* triclinic As7Ba8Cu3HO32S (P1): r2SCAN+U modulus of elasticity in shear 19 GPa, Young's modulus E 50 GPa
* trigonal Hg2N7Zr8 (P-3m1): DFT (r2SCAN) average volume per atom 13.8 Å³/atom
* Bi2MgO6 (P-31m): hybrid DFT (HSE06) magnetization M 0.00 μ_B/atom
* rhombohedral CaTe4Y2(0001) surface (R-3m): r2SCAN+rVV10 ionization energy 6.35 eV
* rhombohedral ordered SnTe0.5Se0.5 (R-3m): r2SCAN+rVV10 enthalpy of formation -0.35 eV per atom
* MgNiAs (Pnma), (210) surface: the study of adsorption in HSE06+D4 (starting from r2SCAN+rVV10's structures) HSE06-D4 Ead of H -0.31 eV
* rhombohedral BeGa2O4 (R-3): r2SCAN+rVV10 enthalpy of formation -2.37 eV per atom
* Tm2Hf2O7 (Ama2): hybrid DFT (HSE06) ε∞ 3.96, frequency of the lowest-lying optic mode at the zone centre 58 cm⁻¹, maximum zone-center phonon frequency with LO-TO splitting 833 cm⁻¹
* triclinic Bi4Hg3Sb2(011) surface (P-1): r2SCAN+rVV10 E_surf 0.44 J/m2
* orthorhombic BaCaSi (Pnma): r2SCAN+rVV10 bulk modulus K 34 GPa
* orthorhombic CaCuLiSi(011) surface (Pmmn): DFT (r2SCAN) E_surf 0.67 J/m2
* tetragonal GeO4Sr2 (I4/mmm): r2SCAN+rVV10 computed band gap Eg 3.54 eV
* rhombohedral Fe3Ge2Ta2 (R3m): DFT (r2SCAN) magnetization M 0.00 μ_B/atom
* orthorhombic InNiSc(001) surface (Pmma), spin-restricted: DFT (r2SCAN) work function 4.35 eV
* Ti2MoFe (Fm-3m): DFT (r2SCAN) (remark: the magnetic order is undecided) largest atomic magnetic moment 2.11 μB, μ_0M_s 0.25 T, magnitude of the spin polarisation of the Fermi-level density of states 48 %, energy of the lowest non-ferromagnetic order relative to the ferromagnetic state 1 meV per magnetic atom
* rhombohedral BiSb (R-3c): r2SCAN+rVV10 magnetization M 0.00 μ_B/atom